| formula | system | functional | remark | result |
|---|---|---|---|---|
| LiF | Schottky pair, rock-salt | RPA+ on HSE06's orbitals | - | unbound formation energy (fully charged constituents) 2.32 eV |
| RbI | Schottky pair, rock-salt | r2SCAN meta-GGA | - | unbound formation energy (fully charged constituents) 2.01 eV |
| rock-salt LiH | Schottky disorder (per vacancy pair) | RPA+ on HSE06's orbitals | - | unbound formation energy (fully charged constituents) 1.89 eV |
| monoclinic HfO₂ | neutral oxygen vacancy (on the site with bonds of Hf 2.14, Hf 2.16, Hf 2.24, Hf 2.25 Å), neutral | RPA+ on r²SCAN's orbitals | this method missed its lab check | energy of formation taking half the total energy of an isolated O₂ molecule as the reference 6.83 eV |